baddeleyite (ZrO₂), F-C pair (FO–CO), charge 0, spin 1/2, on the O site with 4 Zr at a mean 2.21 Å and the O site with 3 Zr at a mean 2.09 Å, about C1 symmetry, nucleus: Zr with 6 O at 2.08 to 2.26 Å and 1 C at 2.27 Å, 2.27 Å from the atom with the most spin
functional: DFT-HSE06
remark: this charge is never the stable one
quadrupole coupling eQVzz/h of ⁹¹Zr: -22.9 MHz
field-gradient asymmetry η: 0.56
net spin on the atom (in its Voronoi cell): 0.033 electrons
net s spin on the atom (in its PAW sphere): 0.007 electrons
net p spin on the atom (in its PAW sphere): 0.004 electrons
net d spin on the atom (in its PAW sphere): 0.016 electrons